DFT results

| crystal | space group | case | method | remark | result |
|---|---|---|---|---|---|
| Au3In | I4/mmm | - | r²SCAN | - | electronic DOS in a window of about ±0.2 eV centered on the Fermi energy 0.296 states/eV per atom; average band velocity magnitude at EF 11.57 10⁵ m/s |
| Cd2Zn3STe4 | R3m | +4.5% shear, axes [1-100] and [11-20] | HSE06 | - | computed smallest direct gap 1.006 eV; energy relative to the unstrained structure 3.021 meV atom⁻¹; shear stress component 0.791 GPa |
| TiSnS2Se2 | P-3m1 | - | v2-sregTM | doubtful: the gap is so narrow that the bands may be inverted | effective mass of electrons 0.94 m0 |
| FeCu2 | Fmmm | +1.5% biaxial strain in (001), no Poisson relaxation | PBEsol | not the ground state | electronic DOS in a window of about ±0.4 eV centered on the Fermi energy 1.288 states/eV per atom; maximum spin magnetic moment on a single atom 2.192 μB; half-trace of the in-plane stress tensor (compression negative) 4.593 GPa |
| Ta3Ir3Ge2Si | P-62m | - | HSE06 | - | computed band gap 0.00 eV |
| ZrAuSn | P63/mmc | - | PET-OMAD-S (machine-learned potential) | - | compression modulus 119 GPa |
| Sc2Cu2Ga | P4/mbm | - | r²SCAN | - | computed band gap 0.00 eV |
| Mg4Pd3Zn | R-3m | - | HSE06 | - | volume 16.3 Å³/atom |